First-principles data

DFT-HSE06 run on InCrO3 (space group R-3, #148) finished: high-frequency relative permittivity = 4.57, RI = 2.14, optical anisotropy Δn = 0.042, below-gap reflectance = 0.132, electronic polarizability = 7.28 Å³ per formula unit